a dielectric-dependent hybrid+SOC predicts that the interface of SrTiO<sub>3</sub> with CaSnO<sub>3</sub> (substrate: SrTiO<sub>3</sub>(001)) (remark: this method failed a lab check: barrier for electrons) has an electron barrier from the first layer into the second of 0.633 eV.
a dielectric-dependent hybrid+SOC gives the interface of Ca<sub>0.5</sub>Pb<sub>0.5</sub>TiO<sub>3</sub> with La<sub>0.5</sub>Y<sub>0.5</sub>Sc<sub>0.5</sub>In<sub>0.5</sub>O<sub>3</sub> (substrate: KTaO<sub>3</sub>(001)) (remark: this method failed a lab check: barrier for electrons) an electron barrier from the first layer into the second of 2.748 eV.
HSE06+SOC gives the interface of Al<sub>0.75</sub>Ga<sub>0.25</sub>N with GaN (substrate: AlN(0001)) an electron barrier from the first layer into the second of -0.947 eV, a theoretical first layer's gap of 5.042 eV and a theoretical second layer's gap of 3.325 eV.
HSE06+SOC predicts that the interface of AlAs<sub>0.6875</sub>P<sub>0.3125</sub> with AlAs<sub>0.3125</sub>P<sub>0.6875</sub> (substrate: In<sub>0.375</sub>Ga<sub>0.625</sub>P(001)) has an electron barrier from the first layer into the second of -0.181 eV, a hole barrier from the first layer into the second of 0.138 eV, a theoretical first layer's gap of 2.005 eV and a theoretical second layer's gap of 1.961 eV.
HSE06+SOC gives InSb/In0.8125Al0.0625Ga0.125Sb on InSb(001) an electron barrier from the first layer into the second of -0.002 eV, a hole barrier from the first layer into the second of -0.020 eV, a theoretical first layer's gap of 0.077 eV and a theoretical second layer's gap of 0.055 eV.
HSE06+SOC gives the interface of In<sub>0.4375</sub>Al<sub>0.125</sub>Ga<sub>0.4375</sub>P with GaAs (substrate: GaAs(110)) an electron barrier from the first layer into the second of -0.279 eV, a hole barrier from the first layer into the second of -0.537 eV, a theoretical first layer's gap of 2.121 eV and a theoretical second layer's gap of 1.304 eV.
HSE06+SOC gives the interface of Al<sub>0.4375</sub>Ga<sub>0.5625</sub>As<sub>0.4375</sub>Sb<sub>0.5625</sub> with In<sub>0.5625</sub>Al<sub>0.125</sub>Ga<sub>0.3125</sub>As (substrate: InP(001)) an electron barrier from the first layer into the second of -0.825 eV, a hole barrier from the first layer into the second of 0.312 eV, a theoretical first layer's gap of 1.284 eV and a theoretical second layer's gap of 0.771 eV.
a dielectric-dependent hybrid+SOC predicts that LaScO3/KTa0.75Nb0.25O3 on LaScO3(001) (remark: this method failed a lab check: barrier for electrons) has an electron barrier from the first layer into the second of -2.692 eV.